{"compound": "ilmenite-type zinc metatitanate(0001) surface", "space_group": "R-3, #148", "system": "4.6 Å film", "method": "DFT (LDA)", "ionization potential [eV]": 6.15}